First-principles data

* triclinic Ga$_{3}$InO$_{6}$ (P$\bar{1}$): G0W0@r²SCAN calculated minimum direct G0W0 band gap without excitonic effects 4.48 eV
* trigonal HgMg$_{2}$F$_{6}$ (P$\bar{3}$1m): DD-RSH-CAM with spin-orbit coupling calculated excess of the smallest direct bandgap over the fundamental bandgap at the DD-RSH-CAM level 0.75 eV
* rock-salt YS (Fm-3m): r²SCAN r2SCAN square-wire resistivity ρ (w = 8 nm, T = 300 K) 32.9 μΩ-cm
* monoclinic Ga$_{2}$Cu$_{2}$Se$_{3}$S (C2): strained cells' levels (r²SCAN, without spin-orbit coupling) electron deformation potential 6.8 eV